Task: estimate the r²SCAN ΔSCF on r²SCAN+rVV10 geometries result for a surface Ru atom (bonded to 2 H and 9 Ru, and to O of the adsorbate; level with the adsorbate-free surface's top heavy atom; one of 3 alike) beside reacted RuO4 (turned into HO4Ru (with H from the slab, on Ru)) on Ru(0001), with a full layer of H in fcc hollows (coverage 0.99 per nm²) (remark: its lab check passed, but had no case like this; other products may be lower).
Answer: core-level Ru 3d5/2 binding energy (from the Fermi level, calibrated to one measured line) 279.92 eV, core-level Ru 3d5/2 binding-energy shift (relative to the substrate's own line) -0.07 eV, initial-state part of the Ru 3d5/2 shift (relative to the substrate's own line) 0.00 eV and final-state (screening) part of the Ru 3d5/2 shift (relative to the substrate's own line) -0.07 eV